compound	symmetry	theory	remark	maximum atomic magnetic moment μ_max [μ_B]	magnetization [T]
In2 Ni7 O26 Si8	P1̄, no. 2	r²SCAN+U	the magnetic order is undecided	1.72	0.37